First-principles data

cubic GaP, Ti-for-Ga substitution (Ti<sub>Ga</sub>), charge 0, spin 1/2, about D2 symmetry, nucleus: P with 4 Ga at 2.36 Å, 5.95 Å from the atom with the most spin, mean of 4 alike
functional: r²SCAN on HSE06 geometries
remark: the isotropic part lacks core polarization
isotropic ³¹P hyperfine coupling a: 4.23 MHz
axial ³¹P hyperfine coupling b (A∥ = a + 2b): 0.38 MHz

zinc-blende InP [F-43m], Mn on In's site, charge -1, spin 5/2, about Td symmetry, nucleus: P with 1 Mn at 2.48 Å and 3 In at 2.54 Å, 2.48 Å from the atom with the most spin, mean of 4 alike
functional: r²SCAN on HSE06 geometries
remark: the isotropic part lacks core polarization
isotropic ³¹P hyperfine coupling a: 9.02 MHz
axial ³¹P hyperfine coupling b (A∥ = a + 2b): 0.47 MHz